Calculated properties

| Crystal | Case | Functional | Remark | E_TS − E_IS, with the reactants adsorbed separately as the initial state [eV] |
|---|---|---|---|---|
| acac_ad + HCOOH_ad → Hacac_ad + HCOO_ad on the (0001) surface of Ru | Hacac: acetylacetone (enol), acac: acetylacetonate | RPBE//rev-vdW-DF2 | - | 0.43 |
| reaction MoF2* + H* → MoF* + HF* on the Mo(110) surface | - | rev-vdW-DF2 | this method missed its lab check; a lower path, on which other bonds change too, may exist | 2.25 |